Simulation summary

layered Ruddlesden-Popper perovskite Ca<sub>5</sub>Hf<sub>4</sub>O<sub>13</sub>, Cmc2_1 (No. 36) without stress, ideal Ruddlesden-Popper axes a ≤ b, one domain, 0 K, cell clamped
functional: r2SCAN+rVV10 with PBEsol's Born charges and ε∞
remark: not checked against measurements
static dielectric constant along a: 22.2
b-axis static dielectric constant: 22.2
c-axis static dielectric constant: 22.9